silicon, substitutional tantalum dopant (Ta_{Si}), charge 0, spin 1/2, about D2d symmetry, nucleus: Si with 4 Si at 2.35 to 2.36 Å, 7.71 Å from the atom with the most spin, mean of 8 alike
functional: DD-PBE0 on HSE06 geometries
∫(ρ↑ − ρ↓) dV over the atom's Voronoi cell: 0.001 electrons